Simulation summary

Calculations on Br2 C1 Y2 (R$\bar{3}$m) with HSE06+D3 yield an E$_f$ of -1.54 eV per atom. Calculations on Pd1 Sn1 Te1 (F$\bar{4}$3m) with r2SCAN yield a photon-energy span of the hyperbolic band of 0.00 eV, a chroma of 5, a lightness in CIE L*a*b* colour space of 80, a color coordinate a* of 1, a b* value of -5 and a total solar absorptance of a smooth, flat surface of 40 %. Calculations on RaTiN2 (P4/nmm) (temperature: 300) with PBEsol yield a τ$_{4ph}$⁻¹/τ$_{tot}$⁻¹ of heat-carrying modes (300 K, BTE, PBEsol) of 8 % and a thermal-conductivity-weighted median phonon mean free path Λ$_{50}$ at 300 K (Boltzmann transport, PBEsol) of 22.3 nm. With r2SCAN, we obtain for Ir1 Sb1 Ti6 (Pm$\bar{3}$) a phonon-limited resistivity at 300 K along the most conductive direction (r2SCAN) of 161.26 μΩ-cm.